Within HSEsol, Fe₄Si₃Ge₃ (C222, no. 21) is found to have a calculated band gap of 0.76 eV.
Within HSE, Tl2Li2SeTe (P4mm) (on the lattice of K2Li2SeTe) is found to have a calculated band gap of 1.35 eV.
Pt₃AgIn₂ (P4/mmm, no. 123) was studied in r²SCAN (remark: doubtful), where its reflectance at 589 nm equals 53.06 % and its extinction coefficient at 589 nm equals 3.032.
Within SOGGA, Hf₃Sc₂In₃ (Immm, no. 71) is found to have a density of states within about 0.2 eV of the Fermi level of 0.753 states/eV per atom.